Computed values

compound  space group  case  method  result
CuInSn  R-3m, no. 166  neutral hydrogen at an interstitial site (H$_{i}$), supercell size: 24 atoms  HSE  density of states within about 0.4 eV of the Fermi level 0.294 states/eV per atom
ordered HfPdCuIn$_{0.5}$Ga$_{0.5}$  P-4m2, no. 115  neutral hafnium-on-copper antisite defect (Hf$_{Cu}$), supercell size: 32 atoms  GGA-PBEsol  density of states within about 0.4 eV of the Fermi level 0.399 states/eV per atom
Sr5Mg4Zn  P4/mmm  -  HSE  density of states within about 0.4 eV of the Fermi level 0.742 states/eV per atom
Sr2Ni3  Cmce  -  HSE12  density of states within about 0.4 eV of the Fermi level 0.290 states/eV per atom
La$_{6}$ZrO$_{12}$  R-3, no. 148  -  SG4  density of states within about 0.4 eV of the Fermi level 1.052 states/eV per atom
Sr2CaCu2  P4/mbm  neutral Cu vacancy, 30-atom cell  GGA-PBEsol  density of states within about 0.4 eV of the Fermi level 0.669 states/eV per atom
Hf$_{2}$Ru$_{6}$B  Fm-3m, no. 225  -  r2SCAN+D3(BJ)-ATM  density of states within about 0.4 eV of the Fermi level 1.044 states/eV per atom
Nb$_{2}$VMo  F-43m, no. 216  neutral vanadium-on-niobium antisite defect (next to 4 Mo and 4 Nb), supercell size: 32 atoms  GGA-PBEsol  density of states within about 0.4 eV of the Fermi level 1.205 states/eV per atom
Pt$_{2}$PdNi$_{4}$  R3m, no. 160  -  r²SCAN  density of states within about 0.4 eV of the Fermi level 0.834 states/eV per atom; spin polarisation near the Fermi level -58.42 %; largest spin moment on one atom 1.085 μB
Hf6MnZn5  Immm  neutral Hf-on-Zn antisite (next to 8 Hf), 24-atom cell  GGA-PBEsol  density of states within about 0.4 eV of the Fermi level 0.797 states/eV per atom; spin polarisation near the Fermi level -1.52 %; net spin moment of the cell 0.589 μB; largest spin moment on one atom 0.166 μB
antiperovskite Ni$_{3}$ZnC  -  lithium dopant on a zinc site (Li$_{Zn}$), substitution level 1/8  optB86b-vdW  density of states within about 0.4 eV of the Fermi level 0.610 states/eV per atom
Mg14CuAl  P-6m2  -  LDA  density of states within about 0.4 eV of the Fermi level 0.356 states/eV per atom
Mo$_{2}$GaC MAX phase  P6$_{3}$/mmc, no. 194  lithium dopant on a gallium site (Li$_{Ga}$), substitution level 1/8  r2SCAN+rVV10  density of states within about 0.4 eV of the Fermi level 0.510 states/eV per atom
Nb$_{5}$W  Cmmm, no. 65  neutral tungsten-on-niobium antisite defect (W$_{Nb}$) (next to 8 Nb), supercell size: 24 atoms  HSE  density of states within about 0.4 eV of the Fermi level 0.992 states/eV per atom
TiMo3Se2Te6  P3m1  neutral Te vacancy (site 3 of 6), 36-atom cell  HSE  density of states within about 0.4 eV of the Fermi level 0.194 states/eV per atom
VRh6Al  P4/mmm  Au substituting for Rh (site 2 of 2), 1 in 24  MS1  density of states within about 0.4 eV of the Fermi level 0.689 states/eV per atom